DFT (PBE) run on NbMnCoAl intermetallic (space group F-43m) (remark: doubtful: the gap is so narrow that the bands may be crossed or inverted) finished: computed band gap Eg = 0.13 eV
DFT-LDA run on WMoTe4 (space group P-6m2) finished: computed band gap Eg = 0.73 eV
DFT (r2SCAN) run on Ca2TiSnO6 (space group Pmm2) finished: computed band gap Eg = 3.21 eV
HSE06@PBE run on silver palladium bromide (Ag2PdBr4) (space group P4/mmm) finished: computed band gap Eg = 1.47 eV